DFT results

β-gallium oxide (space group #12), defect pair of tin at the gallium position and lithium at the gallium position, in its lowest form at each charge; DFT-HSE06 (remark: the supercell may bias an open shell's anisotropy; not checked against measurements); slope of the formation energy with tensile biaxial strain in the (001) plane (charge +1, Fermi level at the valence band top): -192 meV/%; slope of the formation energy with tensile strain under uniaxial stress along [100] (charge +1, Fermi level at the valence band top): -88 meV/%